Simulation summary

gaseous BN⁻, doublet, anion of: boron mononitride by ωB97X-D3(BJ) → B-N distance 1.272 Å
reactant complex of the gas-phase ligand exchange Si(CH3)3(N(CH3)2) + SiH2Cl2 → SiCl(CH3)2(N(CH3)2) + SiH2ClCH3, singlet by PBE0-D3(BJ)//ωB97X-D3(BJ) (remark: not checked against measurements) → enthalpy at 298 K relative to the separated reactants -21.6 kJ/mol
non-crystalline In–Ga–Zn oxide with [In]:[Ga]:[Zn] = 10:1:1, In atom (bonded to 5 O and 1 H; to 5 O without the defect; 2.12 Å from the defect) at interstitial H (charge -1; as H on metal; nearest metals In at 1.8 Å, In at 2.1 Å, In at 2.8 Å, In at 2.8 Å and In at 2.8 Å) by r2SCAN meta-GGA (remark: not checked against measurements; a learned potential made the glass; usually not the lowest form at this charge; without the cell's charged background, about 0.2 eV higher per unit of positive charge; with the core hole its sign may differ) → initial-state In 1s binding-energy shift (relative to its element's mean in the defect-free film) -0.20 eV, initial-state In 1s binding-energy shift (relative to the same atom without the defect) -0.16 eV
the aqueous cleavage of the Si-Si bond of Si(SiH3)2(OH)-SiH3 (a cluster model of silicon) by HF2⁻ with NH4⁺, 3 further explicit waters, etchant at 1 mol/L, its parts already together, associative path by r²SCAN-D4/SMD//B3LYP-D4 (remark: this method missed its lab check) → Gibbs energy of the reactant complex relative to the separated reactants (25 °C) 21.3 kJ/mol, Gibbs energy of the first transition state relative to the separated reactants (Si-F forms, 25 °C) 63.0 kJ/mol, Gibbs energy of the intermediate relative to the separated reactants (adduct, 25 °C) 39.4 kJ/mol, Gibbs energy of the second transition state relative to the separated reactants (Si-Si breaks and H transfer, 25 °C) 91.1 kJ/mol, Gibbs energy of the product complex relative to the separated reactants (25 °C) -66.6 kJ/mol
Cl on O's site in amorphous InGaZnO4, at an O site originally bonded to In at 2.06 Å, Zn at 2.16 Å, In at 2.21 Å, In at 2.24 Å by HISS (remark: a learned potential made the glass; not checked against measurements; one site in one model; the ion has left its site, so it's more like an interstitial near a neutral vacancy; includes a lasting rearrangement of the glass) → transition level below conduction band (+1/-1) -0.11 eV
amorphous In-Ga-Zn oxide (In:Ga:Zn = 2:1:3), Zn atom (bonded to 4 O and 1 H; to 4 O without the defect; 2.04 Å from the defect) at an O vacancy holding two H (charge 0; as two H on metals; the missing O was bonded to 1 In and 2 Zn; nearest metals Zn at 2.2 Å, In at 2.2 Å, Zn at 2.4 Å, In at 2.9 Å and Zn at 3.2 Å) by LAK on r²SCAN geometries (remark: such values missed their lab check; a learned potential made the glass; the sign means little, as η is near 1) → quadrupole coupling C_Q of ⁶⁷Zn 15.9 MHz
loss of one Cl atom from adsorbed AlCl3 to the Al/Co-terminated CoAl(110) surface, leaving AlCl2* and Cl* by rev-vdW-DF2 (remark: this method missed its lab check; it probably has a faster way to split; DFT didn't follow the whole path) → activation barrier from the adsorbed reactant 0.35 eV, energy of the transition state relative to the gas-phase reactant -1.60 eV
the reaction Cu(Me-amd)* → Cu* + Me-amd* on Cu(111), Me-amd: N,N'-dimethylacetamidinate by harmonic transition-state theory on optB88-vdW//rev-vdW-DF2 (remark: the same calculation in rev-vdW-DF2 missed its lab check on barriers; the saddle has no imaginary mode on a rigid slab) → log10 of the forward rate constant in s⁻¹ (200 °C) 11.4, log10 of the forward rate constant in s⁻¹ (300 °C) 11.6, log10 of the forward rate constant in s⁻¹ (400 °C) 11.8, log10 of the backward rate constant in s⁻¹ (300 °C, per site at unit coverages) 11.4, log10 of the reaction probability per collision from the gas (300 °C) 0.0
amorphous In-Zn oxide (In:Zn = 1:3), O atom (neighbours Zn at 1.89 Å (which has 4 O), Zn at 2.02 Å (4 O), In at 2.10 Å (6 O), Zn at 2.14 Å (4 O)), defect-free, quenched sample 1, 1 eV broadening, energy scale calibrated to ZnO's measured peak by r²SCAN with a full core hole (remark: not checked against measurements; a learned potential made the glass) → peak cross-section of the O K-edge absorption (1st of 3 peaks) 1.24 Mb, peak cross-section of the O K-edge absorption (2nd of 3 peaks) 0.78 Mb, peak cross-section of the O K-edge absorption (3rd of 3 peaks) 0.50 Mb
parallel-stacked bilayer MoS<sub>2</sub> in AbA BcB registry, at +4% biaxial strain, sites lettered from the bottom, anions in capitals by rev-vdW-DF2 (remark: not checked against measurements; sensitive to the choice of valence shells) → interlayer spacing between the facing atomic planes 2.958 Å
the reaction (CH3)3CN* → CH3C(CH2)(CH3)N* + H* on N-terminated ε-TaN(10-11) by RPBE//rev-vdW-DF2 → activation barrier from the adsorbed reactant 1.22 eV
hydroxylated m-ZrO<sub>2</sub>(-111) with 4.5 bridging OH/nm², MoCl5 adsorbed on a full inhibitor layer of (dimethylamino)trimethylsilane (bound by SiMe3(NMe2) + H* → SiC3H9* + C2H7N; 3.0 per nm²), less one molecule per cell,, 1.33 nm² cell by transition-state theory on optB88-vdW//r²SCAN+rVV10 (remark: not checked against measurements; with estimated vibrations) → Arrhenius activation energy of molecular desorption (400 °C) 1.85 eV, log10 of the rate constant of molecular desorption in s⁻¹ (250 °C) -0.1, log10 of the rate constant of molecular desorption in s⁻¹ (400 °C) 3.9, log10 of the rate constant of molecular desorption in s⁻¹ (550 °C) 6.4
AlN(10-10) with 1 ML NH<sub>2</sub> atop surface Al and 1 ML H atop surface N (one per site), band of the symmetric C-H stretch of CH3 bonded to Si (3 modes per cell) at the reacting site after the step N-H* + SiMe3(NMe2) → N-SiMe3* + HNMe2, 0.9 nm² cell by r²SCAN+rVV10 (remark: not checked against measurements; the product may have lower forms) → infrared intensity (per cell, field normal to the surface) 4.2 km/mol
H<sub>3</sub>PO<sub>4</sub>-promoted Si–N bond cleavage by H2O in aqueous solution at a Si(OH)-NH corner of the silicon nitride model cage Si<sub>4</sub>(NH)<sub>6</sub> (H on the other corners), 3 further explicit waters, etchant at 1 mol/L, an alternative to the lowest path found, associative path by LC-ωPBE-D3(BJ)/SMD//B3LYP-D4 (remark: this method missed its lab check; ωB97M-V's Si-N barriers are far below those from measured etch rates) → Gibbs energy barrier at 25 °C (largest rise from the reactants or any minimum reached first) 35.9 kJ/mol
Mo(PF<sub>2</sub>)(PF<sub>3</sub>)<sub>3</sub>/Mo(110) by optB88-vdW//rev-vdW-DF2 (remark: the same calculation in rev-vdW-DF2 missed its lab check) → formation energy (against Mo(s), HF(g), PH3(g) and H2(g)) -10.31 eV
non-crystalline In–Ga–Zn oxide with [In]:[Ga]:[Zn] = 2:1:1, O atom (bonded to 1 In and 2 Ga at 1.80 to 2.27 Å), defect-free, quenched sample 5 by HSE06 on r²SCAN geometries (remark: such values missed their lab check; a learned potential made the glass; the sign means little, as η is near 1) → quadrupole coupling C_Q of ¹⁷O 3.77 MHz
α-quartz SiO2 [P3221], C on Si's site next to interstitial O, charge +1, spin 1/2, about C1 symmetry, nucleus: C with 3 O at 1.27 to 1.28 Å, part of the defect, 3.01 Å from the atom with the most spin by HSE06 hybrid DFT → principal ¹³C hyperfine value (smallest in size) -0.68 MHz, principal ¹³C hyperfine value (middle in size) -0.74 MHz, principal ¹³C hyperfine value (largest in size) 1.27 MHz, core-polarization part of the isotropic ¹³C hyperfine coupling 0.08 MHz
gaseous SbF2Cl⁻, doublet, anion of: chlorodifluoroantimony by ωB97X-D3(BJ) → harmonic wavenumber (mode 1 of 6 in ascending order) 59 cm-1, harmonic wavenumber (mode 2 of 6 in ascending order) 110 cm-1, harmonic wavenumber (mode 3 of 6 in ascending order) 215 cm-1, harmonic wavenumber (mode 4 of 6 in ascending order) 233 cm-1, harmonic wavenumber (mode 5 of 6 in ascending order) 451 cm-1, harmonic wavenumber (mode 6 of 6 in ascending order) 581 cm-1
gas-phase reaction HfCl3(OMe) → HfCl3 + OMe by PBE0-D3(BJ) → Hf-O distance to the leaving ligand in the reactant 1.860 Å, total Wiberg-Mayer bond order to the leaving ligand 1.16, relaxed force constant of the bond that breaks 502 N/m, Bader charge on the leaving ligand in the reactant -0.57 e, electronic dissociation energy to unrelaxed fragments 536 kJ/mol
threefold-coordinated Si atom with one dangling bond and three Si neighbours, near the interface between Si<sub>2</sub>N<sub>2</sub>O and Si(001), 1.0 Å into the Si from interface 2, total charge +1, reaction: Si-H + H in a bond of the channel → bare Si + H2 by r²SCAN + harmonic transition-state theory (remark: one path at one site in one model; the H2 is bound to the site; the reactants have a lower arrangement; only H's modes are counted; no tunnelling; the same calculation in HSE06 missed its lab check) → kinetic isotope effect on the forward rate, hydrogen over deuterium (at 125 °C) 2.0, kinetic isotope effect on the forward rate, hydrogen over deuterium (at 400 °C) 1.7
gaseous SCl3, name: sulfur trichloride by ωB97M-V//ωB97X-D3(BJ) → change in the cation's energy on relaxing from the neutral's geometry -1.64 eV, change in the anion's energy on relaxing from the neutral's geometry -1.12 eV
Al-doped, O-deficient tetragonal HfO<sub>2</sub> (P42/nmc) with Al on 6.25% of cation sites and compensating vacancies on 1.56% of O sites, clamped to the polar phase's (111) plane at -2% biaxial strain, in its own lowest orientation, one quasi-random Hf30Al2O63 cell by DFT-LDA (remark: not checked against measurements; the tetragonal cell is distorted, and is tetragonal only on average) → shortest edge of the pseudocubic cell 4.989 Å, middle edge of the pseudocubic cell 5.001 Å, longest edge of the pseudocubic cell 5.107 Å
gaseous YPh3 by PBE0-D3(BJ) → dipole moment 0.36 D, HOMO energy -6.58 eV, calculated HOMO-LUMO gap 5.01 eV, zero-point energy 702.9 kJ/mol, standard entropy at 298 K 584 J/(mol K), harmonic wavenumber of the strongest infrared band 720 cm-1
orthorhombic IrIn<sub>3</sub> [Pnma], r2SCAN structure, axes c < a < b by r²SCAN + SOC → product ρλ of resistivity and mean free path (constant mean free path, along a) 25.1 ×10⁻¹⁶ Ω m², product ρλ of resistivity and mean free path (constant mean free path, along b) 25.0 ×10⁻¹⁶ Ω m², product ρλ of resistivity and mean free path (constant mean free path, along c) 24.2 ×10⁻¹⁶ Ω m², product ρλ of resistivity and mean free path (constant mean free path, from the conductivity's mean over directions) 24.7 ×10⁻¹⁶ Ω m²